DFT results

With rev-vdW-DF2, we obtain for the band of the symmetric C-H stretch of CH3 bonded to C (6 modes per cell) at the reacting site after the step O-H* + Hf(NEt2)4 → O-Hf(NEt2)3* + HNEt2 on α-cristobalite SiO2(101) with 4.9 single silanols per nm² (1.6 nm² cell) (remark: not checked against measurements; the product may have lower forms) an infrared band strength per cell for out-of-plane polarisation of 33 km/mol.